Calculated properties

Within PET-OMat-S (machine-learned potential), HfCo6Si6 (P6/mmm, no. 191) is found to have a formation energy of -0.6 eV per atom. LaCoN3(100) (P-1, no. 2) (8.1 Å thick) was studied in DFT (r2SCAN), where its surface energy equals 0.7 J/m². Sb2As2Te3 (Pm, no. 6) was studied in PET-OMAD-S (machine-learned potential) (remark: doubtful: it includes the strain energy of another functional's geometry), where its energy of mixing from Sb4Te3 and As4Te3 in the R-3m structure equals 4.979 meV/atom. Within SevenNet-l3i5 (machine-learned potential), TiCoSi4 (R-3m, no. 166) is found to have a shear modulus (Hill average) of 34.56 GPa, a Young's modulus (Hill average) of 94.64 GPa, an elastic constant C11 of 144.8 GPa, an elastic constant C12 of 110.7 GPa, an elastic constant C13 of 90.63 GPa and an elastic constant C33 of 222.6 GPa. Neutral interstitial Cu (Cu_i) in MnAt2 (C2/m, no. 12) (36 atoms per supercell) was studied in rVV10 (remark: doubtful), where its net spin moment of the cell equals 0.000 μB and its largest spin moment on one atom equals 4.459 μB. TaMo6(0001) (R-3m, no. 166) (19.1 Å thick) was studied in vdW-DF2, where its density of states within about 0.2 eV of the Fermi level equals 0.689 states/eV per atom. Y2Sc2AlN5(100) (C2/m, no. 12) (9.4 Å thick) was studied in DFT (r2SCAN), where its mean distance to the nearest neighbour equals 2.098 Å, its distance between the film's outermost nuclei equals 8.121 Å and its shortest distance between two atoms equals 1.860 Å. Within optPBE-vdW, Mn on the Pd site (Mn_Pd) in PtPdNi6 (P4/mmm, no. 123) (on 1 of 4 sublattice sites) (remark: doubtful: it includes the strain energy of another functional's geometry) is found to have a substitution energy of -0.4 eV. Within hybrid DFT (HSE06), a neutral C vacancy defect (Vac_C) in Nb8CN3 (P-3m1, no. 164) (relative to the pure elements, supercell of 48 atoms) (remark: doubtful: it includes the strain energy of another functional's geometry) is found to have a formation energy of 3.4 eV. Ag2NiGaF8 (Cmmm, no. 65) was studied in SevenNet-0 (machine-learned potential) (remark: without LO-TO splitting), where its highest zone-center phonon frequency equals 466 cm⁻¹. TiTaSi (I4/mmm, no. 139) was studied in DFT (r2SCAN), where its computed band gap equals 0.0 eV. Within DFT (PBEsol), N substituting for C (site 2 of 7) in TaSi6C7 (R3m) (14.3% N) is found to have a density of states within about 0.4 eV of the Fermi level of 0.171 states/eV per atom. TiIr2RhAl4 (R-3m) was studied in hybrid DFT (HSE06) (remark: not the ground state), where its density of states within about 0.2 eV of the Fermi level equals 0.259 states/eV per atom, its spin polarisation near the Fermi level equals 56.87 % and its largest spin moment on one atom equals 1.197 μB. A neutral N vacancy defect (Vac_N) (next to 4 Hf and 2 Ti) in HfZrTi2N4 (P4/mmm, no. 123) (32 atoms per supercell) was studied in r2SCAN+SOC, where its density of states within about 0.4 eV of the Fermi level equals 0.428 states/eV per atom. B substituting for Te in Hf3Te2 (I4/mmm) (25% B) was studied in rev-vdW-DF2, where its density of states within about 0.4 eV of the Fermi level equals 0.597 states/eV per atom. Within DFT (PBEsol), Ag5Cu4(10-10) (P31m, no. 157) (4.1 Å thick) (remark: doubtful) is found to have a density of states within about 0.2 eV of the Fermi level of 0.388 states/eV per atom. Within DFT (r2SCAN), rutile titania(110) (13.0 Å thick) is found to have a mean distance to the nearest neighbour of 1.872 Å, a distance between the film's outermost nuclei of 12.52 Å and a shortest distance between two atoms of 1.797 Å. Within DFT (PBEsol), a neutral Mg-on-Zr antisite (Mg_Zr) in Mg2Zr3Pd3 (P6_3/mcm, no. 193) (relative to the pure elements, supercell of 32 atoms) is found to have a formation energy of 0.0 eV. Neutral interstitial B (B_i) in Ag4GaSn (C2/m, no. 12) (24 atoms per supercell) was studied in DFT (r2SCAN), where its density of states within about 0.4 eV of the Fermi level equals 0.286 states/eV per atom. Within r2SCAN+rVV10, ZrSn2PtSe8 (C2, no. 5) is found to have a mean spacing of the layers of 6.127 Å. Within HSE06@PBE, a sheet of ε-indium(II) selenide (3-layer) is found to have an ionization potential of 5.9 eV. Within DFT (r2SCAN), BaPdAs(11-20) (P-6m2, no. 187) (10.8 Å thick) is found to have a density of states within about 0.2 eV of the Fermi level of 0.751 states/eV per atom. Fe4PdNi5(110) (Pmmm, no. 47) (4.1 Å thick) was studied in hybrid DFT (HSE06), where its net magnetic moment equals 1.7 μB per atom. Within HISS, a neutral Sn-on-Cu antisite (Sn_Cu) in a sheet of Cu2SnBr6 (36 atoms per supercell) is found to have a computed widest gap near the Fermi level of 2.324 eV, a net spin moment of the cell of 1 μB and a largest spin moment on one atom of 0.096 μB. The (010) surface of La2Cu2O5 (Pbam) (15.6 Å film) was studied in DFT (r2SCAN), where its surface energy equals 0.7 J/m². Within DFT (r2SCAN), a neutral Hg vacancy defect (Vac_Hg) in Cd2HgSeTe2 (C2, no. 5) (relative to the pure elements, supercell of 24 atoms) is found to have a formation energy of 2.0 eV. Sn substituting for Ga in LaY2Ga6 (P-31m) (1 in 18) was studied in DFT-LDA, where its density of states within about 0.4 eV of the Fermi level equals 0.420 states/eV per atom. AgSn4Se5(110) (I4/m, no. 87) (13.0 Å thick) was studied in r2SCAN-L, where its density of states within about 0.2 eV of the Fermi level equals 0.350 states/eV per atom. Pt on the Pb site (Pt_Pb) in rock-salt lead(II) selenide (doped with 6.25% platinum) was studied in hybrid DFT (HSE06) (remark: doubtful: the moment doesn't fit the electron count, so bands are partly filled on this k-mesh), where its computed gap between filled and empty levels equals 0.000 eV, its net spin moment of the cell equals 1 μB and its largest spin moment on one atom equals 0.350 μB. Ni5Ga2Sb (I4/mmm) was studied in rev-vdW-DF2 (remark: doubtful: the average over energy may be far from the value at the Fermi level itself, and can even change the other way), where its density of states within about 0.2 eV of the Fermi level equals 0.539 states/eV per atom. Hf substituting for W (5-fold site) in La2W2O9 (P-1) (1 in 4) was studied in r2SCAN+D3(BJ), where its substitution energy equals 1.3 eV. Within hybrid DFT (HSE06), TiRhPtAu (I-4m2, no. 119) is found to have a density of states within about 0.4 eV of the Fermi level of 0.360 states/eV per atom.